DFT results

LAK predicts that CuAu-type In₀.₅Ga₀.₅P (remark: doubtful: it includes the strain energy of another functional's geometry) has an energy of mixing from InP and GaP in the F-43m structure of 30.95 meV/atom. LAK gives luzonite-type In₀.₂₅Ga₀.₇₅P (remark: doubtful: it includes the strain energy of another functional's geometry) an energy of mixing from InP and GaP in the F-43m structure of 28.37 meV/atom.